{"compound": "hydroxylated α-Al₂O₃(0001) termination with 15.3 μ-OH/nm²", "system": "Si atom (in C2H7NSi; bonded to H and N, and to 2 O of the surface) of the adsorbed product of the step O-H* + O-SiH(NMe2)2* → (O)2SiH(NMe2)* + HNMe2 (earlier: SiH(NMe2)3 binds at O-H and loses NMe2 as HNMe2), 0.73 nm⁻² coverage", "method": "r2SCAN on r2SCAN+rVV10 geometries", "remark": "the product may have lower forms", "ground-state Bader charge of Si [e]": 3.04, "QTAIM charge of Si in the presence of the core hole, including the hole's charge [e]": 2.90, "adsorbate Bader electron gain in the core-hole state (overstates charge transfer)": 0.48}
{"compound": "interstitial Zn near the a-SiO₂/a-InGaZnO₄ interface (model 2)", "system": "depth of 0.7 Å in amorphous SiO₂ from interface 1, 4 O neighbor(s) in charge state +2, 4 O neighbor(s) in charge state 0", "method": "HISS", "remark": "one site in one model; one charge is only metastable; includes a wider rearrangement of the stack; the same calculation in HSE06 missed its lab check", "defect level (+2/+1) above EV of a-InGaZnO₄ [eV]": 3.90}
{"compound": "C2H5OH on the adsorbate-free GaP(110) surface", "system": "molecularly adsorbed at 0.80 per nm²", "method": "r2SCAN+rVV10", "closest bonding distance of adsorbate O to surface Ga [angstrom]": 2.06, "largest change in C-O bond length on adsorption [angstrom]": 0.030, "largest change in O-H bond length on adsorption [angstrom]": 0.019}
{"compound": "the product complex of the gas-phase ligand exchange Rh(C2H5)Cl2 + Zn(C2H5)2 → Rh(C2H5)2Cl + Zn(C2H5)Cl", "system": "singlet", "method": "ωB97X-D3(BJ)", "overall charge on the first reactant's atoms by Hirshfeld (stockholder) partitioning [e]": -0.28}
{"compound": "amorphous SiO₂ with a free OH density of 1.4 nm⁻²", "system": "etch step (*O)2SiF2 + HF(g) + H2O(g) → (*O)SiF3 + *OH + H2O(g) (HF breaking the Si-O back bond, with H2O as the proton's relay; once the site has reacted with 1 HF), cleavage of the 1.60 Å bond of the Si initially coordinated by F at 1.58 and 1.58 Å and O at 1.59 and 1.60 Å, cell area 1.45 nm²", "method": "RPBE//r2SCAN+rVV10", "remark": "r2SCAN+rVV10 missed its lab check on barriers; a higher saddle may lie on the way; one patch of a glass that a learned potential made; one site of one small amorphous model; the saddle covers only a later part of the step; the saddle covers only part of the step; the saddle may be that of another motion; the surface is metastable, as it has a lower form", "Ea,rev (from adsorbed products) [eV]": 0.82}
{"compound": "homogeneous gas reaction Ga(C₂H₅)₃ + Cl → Ga(CH₃CH)(C₂H₅)₂ + HCl (abstraction by Cl)", "method": "transition-state theory with Eckart tunneling on ωB97M-V//ωB97X-D3(BJ)", "remark": "in ωB97M-V at 300 °C it's limited by collisions, so only an upper bound; overstated, as the saddle lies below the reactants; the pair may be trapped as a complex", "log10(k∞/k_coll) at 100 °C": 0.0, "log10(k∞/k_coll) at 200 °C": 0.0, "log10(k∞/k_coll) at 300 °C": 0.0, "log10(k∞/k_coll) at 400 °C": 0.0}
{"compound": "rock-salt SrO with 2 Be for Sr in 16 formula units", "system": "one quasi-random cell, stress-free, space group P-1, pseudocubic axes a ≤ b ≤ c, single domain at 0 K and fixed strain", "method": "DFT (LDA)", "remark": "not checked against measurements", "dielectric constant along c between fields of ±1 MV/cm": 15.3, "induced polarisation along the c axis at 1 MV/cm [μC cm⁻²]": 1.27, "stored energy density at 1 MV/cm along the c axis [J/cm³]": 0.64}
{"compound": "loss of the acetylacetonate ligand from Ir(acac)(CO)₂* to give Ir(CO)₂* + acac* on Ir(211) bearing 7.7 preadsorbed O per nm²", "system": "1.82 nm² cell, acac: acetylacetonate", "method": "harmonic transition-state theory on RPBE//rev-vdW-DF2", "remark": "an adsorbed state may be short-lived; it may split as it lands; may be too fast, as any rise to the separated fragments isn't counted; the reactant is unbound in this method, so this means little", "log10(k1/s⁻¹), forward step, T = 200 °C": 7.6, "log10(k1/s⁻¹), forward step, T = 300 °C": 8.6, "log10(k1/s⁻¹), forward step, T = 400 °C": 9.4}